DFT results

According to mBJ, strontium titanium tin oxide (Sr$_2$TiSnO$_6$) [P4/mmm] (remark: doubtful) has a hole effective mass (harmonic mean over directions) of 1.354 m_0. At the PBEsol level, silver gold iodide (AgAuI$_2$) [P3m1] shows a hole effective mass (harmonic mean over directions) of 0.188 m_0.